Simulation summary

According to hybrid DFT (HSE06), a C–vacancy defect pair (C(N)–V(B)) in zinc-blende BN (charge 0, spin 1, about C3v symmetry, nucleus: B with 4 N at 1.53 to 1.58 Å, 1.53 Å from the atom with the most spin, mean of 6 alike) (remark: the sign means little, as η is near 1) has a ¹¹B quadrupolar coupling constant C_Q of 0.29 MHz and a quadrupole asymmetry parameter of 0.90.